[r2SCAN] O_i near the a-Al₂O₃/a-InGa₃Zn₂O₈ interface, 0.9 Å into the amorphous InGa3Zn2O8 from interface 2, bonded to 1 Al + 1 Ga + 1 O at charge +2, bonded to 1 Ga + 1 In + 1 Zn at charge -2 (remark: one site in one model; shallow levels aren't counted; includes a wider rearrangement of the stack; the defect moves or rebonds away from this site; its depth differs with its charge): q(EF = E_VBM), a-InGa₃Zn₂O₈ = 0.00 e, thermodynamically stable charge state for EF at the a-InGa₃Zn₂O₈ CBM = -2 e
[TASK] vacant O site near the boundary between non-crystalline HfO₂ and non-crystalline InGa₃Zn₂O₈, a-InGa₃Zn₂O₈ side of interface 1, d = 0.7 Å (remark: one site in one model; shallow levels aren't counted; a nearby site is lower; a lower state of another sort isn't counted; a lower structure may be missing): q(EF = E_VBM), a-InGa₃Zn₂O₈ = 2 e, thermodynamically stable charge state for EF at the a-InGa₃Zn₂O₈ CBM = 0.00 e